Calculated properties

Crystal  Case  Method  Remark  Result
α-cristobalite SiO2(101) at a surface fluorine coverage of 4.9 nm⁻²  C atom (bonded to H and 2 C; one of 3 alike) of intact adsorbed pyridine, surface concentration Γ = 0.61 nm⁻²  PBEsol ΔSCF on r2SCAN+rVV10 geometries  not checked against measurements  core-level C 1s binding-energy shift (relative to C bonded to H and 2 C in gaseous pyridine, a mean over 3 such atoms) 0.83 eV
Ru(0001), with a full layer of H in fcc hollows  C atom (in a molecule with no bond to the surface; bonded to 3 H and Si; one of 3 alike) of intact adsorbed SiMe3(NMe2), coverage 0.99 per nm²  RPBE ΔSCF on r2SCAN+rVV10 geometries  not checked against measurements; the hole is probably overscreened in this small cell  core-level C 1s binding-energy shift (relative to C bonded to 3 H and Si in gaseous SiMe3(NMe2), after adding the adsorbate-free surface's work function) -0.96 eV
clean W(110) surface  C atom (bonded to H, 2 C and Mo, and to W of the surface; C-C 1.45 to 1.53 Å, C-Mo 2.32 Å, C-surface W 2.33 Å) of intact adsorbed Mo(C6H6)2, surface concentration Γ = 0.88 nm⁻²  RPBE ΔSCF on r2SCAN+rVV10 geometries  not checked against measurements; partly dissociated, with a bond stretched by over 18%  core-level C 1s binding-energy shift (relative to C bonded to H, 2 C and Mo in gaseous Mo(C6H6)2, after adding the adsorbate-free surface's work function) -0.90 eV
hydroxylated bixbyite In2O3(111), with 3.4 bridging OH per nm²  C atom (in CH3O; bonded to 3 H and O) of the adsorbed product of the step OH* + MeOH → OMe* + H2O, coverage 0.56 per nm²  r2SCAN ΔSCF on r2SCAN+rVV10 geometries  not checked against measurements; the product may have lower forms  core-level C 1s binding-energy shift (relative to C bonded to 3 H and O in gaseous MeOH) -2.06 eV; initial-state part of the C 1s shift (relative to C bonded to 3 H and O in gaseous MeOH) -0.32 eV; final-state (screening) part of the C 1s shift (relative to C bonded to 3 H and O in gaseous MeOH) -1.74 eV
bare RuAl(110)  C atom (bonded to H and 2 C, and to Ru of the surface; one of 5 alike) of intact adsorbed NiCp2, coverage 1.00 per nm²  PBEsol ΔSCF on r2SCAN+rVV10 geometries  not checked against measurements; partly dissociated, with a bond stretched by over 18%  core-level C 1s binding-energy shift (relative to C bonded to 4 H in gaseous CH4, after adding the adsorbate-free surface's work function) -1.90 eV
NH2/NH-terminated β-Si3N4(0001) with 6.0 NH2 nm⁻² and 6.0 NH nm⁻²  C atom (in a molecule with no bond to the surface; bonded to 2 H, O and C; one of 4 alike) of intact adsorbed Si(OEt)4, surface concentration Γ = 0.67 nm⁻²  PBEsol ΔSCF on r2SCAN+rVV10 geometries  not checked against measurements  core-level C 1s binding-energy shift (relative to C bonded to 2 H, O and C in gaseous Si(OEt)4) -1.03 eV
clean Cu(100) surface  C atom (bonded to 2 H, C and S) of intact adsorbed EtSH, surface concentration Γ = 0.99 nm⁻²  r2SCAN ΔSCF on r2SCAN+rVV10 geometries  not checked against measurements  core-level C 1s binding-energy shift (relative to C bonded to 2 H, C and S in gaseous EtSH, after adding the adsorbate-free surface's work function) -1.42 eV; initial-state part of the C 1s shift (relative to C bonded to 2 H, C and S in gaseous EtSH, after adding the adsorbate-free surface's work function) 1.38 eV; final-state (screening) part of the C 1s shift (relative to C bonded to 2 H, C and S in gaseous EtSH, after adding the adsorbate-free surface's work function) -2.80 eV
diamond (C)  substitutional germanium atom complexed with a substitutional beryllium atom (Ge_{C}–Be_{C}), charge 0, atom: C with 3 C at 1.51 to 1.53 Å and 1 Ge at 1.84 Å, 1.8 Å from the defect  r2SCAN ΔSCF  such values missed their lab check; one k-point can split like atoms by about 0.3 eV  core-level C 1s binding-energy shift (relative to the perfect crystal) -1.25 eV; initial-state part of the C 1s shift (relative to the perfect crystal) -1.12 eV; final-state (screening) part of the C 1s shift (relative to the perfect crystal) -0.13 eV
hydroxyl-terminated α-Al2O3(0001) at a bridging OH coverage of 15.3 nm⁻²  C atom (in a molecule with no bond to the surface; bonded to 2 C and Si) of intact adsorbed SiPh(OMe)3, surface concentration Γ = 0.73 nm⁻²  HSE06 ΔSCF on r2SCAN+rVV10 geometries  not checked against measurements  core-level C 1s binding-energy shift (relative to C bonded to 2 C and Si in gaseous SiPh(OMe)3) -0.30 eV
hydroxylated monoclinic ZrO2(-111), with 4.5 bridging OH per nm²  C atom (bonded to 2 H, C and Si) of intact adsorbed (3-aminopropyl)triethoxysilane, coverage 0.75 per nm²  HSE06 ΔSCF on r2SCAN+rVV10 geometries  not checked against measurements; a bond of the surface opens  core-level C 1s binding-energy shift (relative to C bonded to 2 H, C and Si in gaseous APTES) 0.35 eV
pristine monoclinic HfO2(001)  C atom (in C4H10AlO; bonded to 3 H and Al) of reacted AlMe2(OiPr) (split into C4H10AlO (on Hf and O) and CH3 (on Hf)), surface concentration Γ = 0.95 nm⁻²  PBEsol ΔSCF on r2SCAN+rVV10 geometries  not checked against measurements; the surface is metastable, as it has a lower form; other products may be lower  core-level C 1s binding-energy shift (relative to C bonded to 3 H and Al in gaseous AlMe2(OiPr)) -0.58 eV
hydroxylated w-ZnO(0001) with a bridging OH coverage of 5.6 nm⁻²  C atom (in CHO; bonded to H and O, and to O of the surface) of reacted HCOOH (split into OH (on Zn) and CHO (on O and Zn)), surface concentration Γ = 0.92 nm⁻²  HSE06 ΔSCF on r2SCAN+rVV10 geometries  not checked against measurements; the slab has an unscreened polarization field; other products may be lower; less sure, as electrons probably drifted into a level that the hole pulls down  core-level C 1s binding-energy shift (relative to C bonded to H and 2 O in gaseous HCOOH) -3.68 eV
clean Ta(110) surface  C atom (in C5MoO5; bonded to O and Mo; one of 2 alike) of the adsorbed product of the step Mo(CO)6 → Mo(CO)5* + CO*, surface concentration Γ = 0.81 nm⁻²  RPBE ΔSCF on r2SCAN+rVV10 geometries  not checked against measurements; the product may have lower forms  core-level C 1s binding-energy shift (relative to C bonded to O and Mo in gaseous hexacarbonylmolybdenum, after adding the adsorbate-free surface's work function) -2.79 eV
clean AlN(10-10) surface  C atom (in C2H6N; bonded to 3 H and N; C-N 1.46 Å) of reacted Sn(NMe2)4 (split into C4H12N2Sn (on Al and N), C2H6N (on Al and N) and C2H6N (on Al)), surface concentration Γ = 0.59 nm⁻²  r2SCAN ΔSCF on r2SCAN+rVV10 geometries  not checked against measurements; other products may be lower  core-level C 1s binding-energy shift (relative to C bonded to 3 H and N in gaseous Sn(NMe2)4) -0.88 eV; initial-state part of the C 1s shift (relative to C bonded to 3 H and N in gaseous Sn(NMe2)4) 0.32 eV; final-state (screening) part of the C 1s shift (relative to C bonded to 3 H and N in gaseous Sn(NMe2)4) -1.20 eV
clean Pt(111) surface  C atom (in C3NiO3; bonded to O and Ni, and to Pt of the surface; one of 2 alike) of the adsorbed product of the step Ni(CO)4 → Ni(CO)3* + CO*, surface concentration Γ = 0.94 nm⁻²  r2SCAN ΔSCF on r2SCAN+rVV10 geometries  not checked against measurements; the program warned about the relaxation's electronic state; the product may have lower forms  core-level C 1s binding-energy shift (relative to C bonded to O and Ni in gaseous Ni(CO)4, after adding the adsorbate-free surface's work function) -2.30 eV; initial-state part of the C 1s shift (relative to C bonded to O and Ni in gaseous Ni(CO)4, after adding the adsorbate-free surface's work function) 0.88 eV; final-state (screening) part of the C 1s shift (relative to C bonded to O and Ni in gaseous Ni(CO)4, after adding the adsorbate-free surface's work function) -3.18 eV
clean Ir(111) surface  C atom (bonded to 3 H and N; one of 4 alike) of intact adsorbed Hf(NEtMe)4, surface concentration Γ = 0.63 nm⁻²  RPBE ΔSCF on r2SCAN+rVV10 geometries  not checked against measurements  core-level C 1s binding-energy shift (relative to C bonded to 3 H and N in gaseous Hf(NEtMe)4, a mean over 4 such atoms, after adding the adsorbate-free surface's work function) -0.80 eV
unpassivated germanium (100) in the p(2×2) tilted-dimer structure  C atom (bonded to 3 H and Si; one of 3 alike) of intact adsorbed SiMe3(NMe2), surface concentration Γ = 0.78 nm⁻²  PBEsol ΔSCF on r2SCAN+rVV10 geometries  not checked against measurements  core-level C 1s binding-energy shift (relative to C bonded to 3 H and Si in gaseous SiMe3(NMe2)) -0.27 eV
amorphous Ta2O5 with a surface OH density of 4.7 nm⁻²  C atom (in C3H8AlO2; bonded to 3 H and C; one of 2 alike) of the adsorbed product of the step O-AlMe(OiPr)* + H2O → O-Al(OH)(OiPr)* + CH4 (earlier: AlMe2(OiPr) monomer binds at O-H and loses Me as CH4), surface concentration Γ = 0.79 nm⁻²  HSE06 ΔSCF on r2SCAN+rVV10 geometries  not checked against measurements; one small patch, and a learned potential made the glass; the surface is metastable, as it has a lower form; the product may have lower forms  core-level C 1s binding-energy shift (relative to C bonded to 3 H and C in gaseous AlMe2(OiPr)) -1.10 eV
bare GaN(10-10)  C atom (bonded to 3 H and N; one of 8 alike) of intact adsorbed Ti(NMe2)4, coverage 1.01 per nm²  HSE06 ΔSCF on r2SCAN+rVV10 geometries  not checked against measurements; partly dissociated, with a bond stretched by over 18%  core-level C 1s binding-energy shift (relative to C bonded to 3 H and N in gaseous Ti(NMe2)4, a mean over 8 such atoms) -0.21 eV
bare anatase TiO2(101)  C atom (bonded to 3 H and C; one of 2 alike) of intact adsorbed acetone, coverage 0.86 per nm²  PBEsol ΔSCF on r2SCAN+rVV10 geometries  not checked against measurements  core-level C 1s binding-energy shift (relative to C bonded to 3 H and C in gaseous acetone) -0.11 eV
clean (010) surface of β-Ga2O3  C atom (bonded to 2 H, C and S) of intact adsorbed EtSH, surface concentration Γ = 0.73 nm⁻²  HSE06 ΔSCF on r2SCAN+rVV10 geometries  not checked against measurements; the surface is metastable, as it has a lower form; at best metastable, as a reacted form is lower  core-level C 1s binding-energy shift (relative to C bonded to 2 H, C and S in gaseous EtSH) 0.24 eV
distorted cubic TaN(100) without adsorbates  C atom (bonded to 3 H and C; one of 2 alike) of intact adsorbed acetone, surface concentration Γ = 0.65 nm⁻²  PBEsol ΔSCF on r2SCAN+rVV10 geometries  not checked against measurements; the thin slab distorts; the surface is metastable, as it has a lower form; the slab is probably too thin, so it may be 0.4 eV off  core-level C 1s binding-energy shift (relative to C bonded to 3 H and C in gaseous acetone, after adding the adsorbate-free surface's work function) -3.00 eV
SiO2 on the polar faces of 4H-SiC  C atom (bonded to 3 Si at 1.85 to 1.86 Å and 1 Sb at 2.16 Å; bonded to the added Sb; 1.4 Å into the 4H-SiC from the interface at the Si face (0001) of 4H-SiC) at a Si dangling bond (backed by three C) with Sb in place of the Si (charge 0; 0.3 Å into the 4H-SiC from the interface at the Si face (0001) of 4H-SiC) in a stack  HSE06 ΔSCF  atoms' shifts narrowly missed their lab check; one small model of the interface  core-level C 1s binding-energy shift (relative to the same atom without the defect) -0.12 eV
bare (0001)-oriented slab of hexagonal La2O3  C atom (in CHO2; bonded to H and 2 O) of reacted HCOOH (split into CHO2 (on La) and H (on O)), surface concentration Γ = 0.83 nm⁻²  HSE06 ΔSCF on r2SCAN+rVV10 geometries  not checked against measurements; other products may be lower; a little less sure, as it converged slowly  core-level C 1s binding-energy shift (relative to C bonded to H and 2 O in gaseous HCOOH) -2.60 eV
4H-CSi  substitutional germanium impurity at the silicon site complexed with a substitutional arsenic impurity at the silicon site (Ge_{Si}–As_{Si}), 4H polytype, charge +1, on the Si site with 4 C at 1.88 to 1.89 Å and the Si site with 4 C at 1.89 to 1.90 Å, atom: C with 2 Si at 1.89 Å, 1 As at 1.91 Å and 1 Ge at 1.98 Å, 1.9 Å from the defect  HSE06 ΔSCF on r2SCAN geometries  such values missed their lab check  core-level C 1s binding-energy shift (relative to the same site in the perfect crystal) 1.16 eV; core-level C 1s binding-energy shift (relative to the mean over C's sites in the perfect crystal) 1.13 eV
clean NiAl(110) surface  C atom (bonded to H and 2 C; one of 5 alike) of intact adsorbed aniline, surface concentration Γ = 1.08 nm⁻²  r2SCAN ΔSCF on r2SCAN+rVV10 geometries  not checked against measurements  core-level C 1s binding-energy shift (relative to C bonded to H and 2 C in gaseous aniline, a mean over 5 such atoms, after adding the adsorbate-free surface's work function) -0.40 eV; initial-state part of the C 1s shift (relative to C bonded to H and 2 C in gaseous aniline, a mean over 5 such atoms, after adding the adsorbate-free surface's work function) 1.64 eV; final-state (screening) part of the C 1s shift (relative to C bonded to H and 2 C in gaseous aniline, a mean over 5 such atoms, after adding the adsorbate-free surface's work function) -2.04 eV
clean amorphous InGaZnO4  C atom (in a molecule with no bond to the surface; bonded to 2 F and 2 C; one of 4 alike) of intact adsorbed octafluorocyclobutane, surface concentration Γ = 0.86 nm⁻²  HSE06 ΔSCF on r2SCAN+rVV10 geometries  not checked against measurements; one small patch, and a learned potential made the glass  core-level C 1s binding-energy shift (relative to C bonded to 2 F and 2 C in gaseous C4F8) -0.66 eV
clean GaAs(110) surface  C atom (bonded to 3 F and C; C-F 1.34 to 1.35 Å, C-C 1.53 Å) of intact adsorbed hexafluoroacetylacetone (enol), surface concentration Γ = 0.74 nm⁻²  PBEsol ΔSCF on r2SCAN+rVV10 geometries  not checked against measurements  core-level C 1s binding-energy shift (relative to C bonded to 3 F and C in gaseous Hhfac, 1.32, 1.34, 1.35 and 1.54 Å from its heavy neighbours) -2.18 eV
clean Cu2O(111) surface  C atom (bonded to 3 H and Si; one of 3 alike) of intact adsorbed SiMe3(NMe2), surface concentration Γ = 0.81 nm⁻²  HSE06 ΔSCF on r2SCAN+rVV10 geometries  not checked against measurements; another termination may be more stable; the surface is metastable, as it has a lower form  core-level C 1s binding-energy shift (relative to C bonded to 3 H and Si in gaseous SiMe3(NMe2)) -0.15 eV
Al2O3/4H-SiC(0001) interface  C atom (bonded to 4 Si at 1.86 to 1.91 Å; 2.2 Å from the defect's centre; 3.9 Å into the 4H-SiC from the interface at the Si face (0001) of 4H-SiC) at interstitial H (charge -1; 5.2 Å into the 4H-SiC from the interface at the Si face (0001) of 4H-SiC) in a stack  r2SCAN ΔSCF on HSE06 geometries  atoms' shifts narrowly missed their lab check; one small model of the interface  core-level C 1s binding-energy shift (relative to the same atom without the defect) -0.64 eV
clean Al(111) surface  C atom (in C5H5Ru; bonded to H, 2 C and Ru; one of 5 alike) of the adsorbed product of the step RuCp2 → Ru(C5H5)* + C5H5*, surface concentration Γ = 0.91 nm⁻²  RPBE ΔSCF on r2SCAN+rVV10 geometries  not checked against measurements; the product may have lower forms  core-level C 1s binding-energy shift (relative to C bonded to H, 2 C and Ru in gaseous RuCp2, after adding the adsorbate-free surface's work function) -1.39 eV
clean Mo(110) surface  C atom (in C10H9Ni; bonded to 2 C, and to 3 Mo of the surface) of reacted NiCp2 (split into C10H9Ni (on Mo) and H (on Mo)), surface concentration Γ = 0.89 nm⁻²  PBEsol ΔSCF on r2SCAN+rVV10 geometries  not checked against measurements; other products may be lower  core-level C 1s binding-energy shift (relative to C bonded to 4 H in gaseous CH4, after adding the adsorbate-free surface's work function) -2.22 eV